Calculated properties

We ran rev-vdW-DF2 on Al(hfac)Cl2 adsorbed on Al/Cu-terminated η2-CuAl(001) (axes b < c < a) (hfac: hexafluoroacetylacetonate) and found that its length of the longest Al-O bond within the adsorbed species is 1.94 Å, its length of the longest O-C bond within the adsorbed species is 1.45 Å, its longest C–C bond in the adsorbed species is 1.53 Å and its length of the longest C-F bond within the adsorbed species is 1.37 Å.
When an interstitial H atom near the interface of In₀.₅Ga₀.₅P strained in-plane to GaAs(001) (0.4 Å into the GaAs from interface 1, bonded to 1 P at charge +1, bonded to 1 Ga at charge -1) is calculated with TASK (remark: one site in one model; a metastable level in HSE06; the same calculation in HSE06 missed its lab check), the thermodynamic charge transition level ε(+1/0) referenced to the GaAs valence band maximum is 1.21 eV.
When an O dangling bond (backed by two Hf) with F in place of the O near the interface of amorphous HfO2 on monolayer MoS2 (1.2 Å into the amorphous HfO2 from interface 1) is calculated with HSE06+D3(BJ) (remark: one site in one model), the net spin polarization N↑ − N↓ in charge state 0 is 0.00 Bohr magnetons, the d(F–Hf), shortest bond of the F atom, q = 0 is 2.115 Å and the IAO partial charge on F (charge state 0) is -0.52 e.
When cleavage through a sheet of Se on Cu sites in the (100) plane of Cu (space group Fm-3m) (3.92 Se per nm² or 1 per 4 primitive cells of the plane, neutral cell, cut between atomic planes 1.79 Å apart) is calculated with r²SCAN (remark: not checked against measurements), the change in work of separation per Se solute atom vs. the undoped crystal, without surface relaxation is -1.58 eV, the peak tensile stress in unrelaxed cleavage is 16.5 GPa and the relative shift of the maximum traction from the pure-crystal value is -30.0 %.